First-principles data

compound & symmetry & case & functional & remark & volume [Å³/atom] \\
\hline
Al3Ga2P3As2 & R3m & +1.5% uniaxial strain along [0001] & GGA-PBE & - & 22.1 \\
Ti3Si3N8 & Pm & - & WC & - & 12.0 \\
Hg2PI & P3m1 & - & SevenNet-0 (machine-learned potential) & - & 30.4 \\
PbNi2O3 (lead nickel oxide) & Cmmm & at 6 GPa & DFT-LDA & doubtful & 12.1 \\
AuMn2FeO4 & Pmmm & - & DFT-LDA & - & 10.4 \\
ordered GaAs0.8Sb0.2 & R3m & - & GFN1-xTB (tight binding) & - & 25.1 \\
shandite-type Pb2Rh3Se2 & - & - & GGA-PBEsol & - & 19.4 \\
Au2O3Cl & R-3m & - & WC & - & 16.1 \\
Cd4HgSe2Te3 & Imm2 & +1% biaxial strain in the (100) plane & GGA-PBEsol & - & 32.1 \\
FeCoPd & P3m1 & - & EAM (force field) & - & 12.7 \\
InCuSc2O4 & P-6m2 & - & DFT-LDA & - & 13.0 \\
Sb2PAs & R3m & - & GGA-PBE & - & 28.7 \\
Sr2RuSnO6 & I4/m & +3% uniaxial strain along [110] & MACE-MPA-0 (machine-learned potential) & - & 13.4 \\
HfVSiGe & Pmm2 & +3.6% biaxial strain in the (001) plane & GGA-PBE & - & 17.0 \\
ZrTiO4 & P21/m & at 15 GPa & rigid-ion Morse (force field) & doubtful: it relaxed to a cell whose proportions differ from the given one's by over 8% & 10.6 \\
ordered Sn0.5Ge0.5Se2 & P2_1/c & +0.8% uniaxial strain along [010] & GGA-PBEsol & - & 25.9 \\